DFT results

Compound & Functional & Work per unit area to separate the interface into two free surfaces [J/m2] & Shortest distance across the interface [Å] & Contact potential V$_{c}$ [eV] \\
\hline
hexagonal Ho(10-10)/C49 ZrSi$_{2}$(021) & r²SCAN+rVV10 & 3.36 & 2.79 & -1.38 \\
hexagonal NiSb(10-10)/tetragonal YB$_{4}$(110) & r²SCAN+rVV10 & 2.14 & 2.25 & 1.79 \\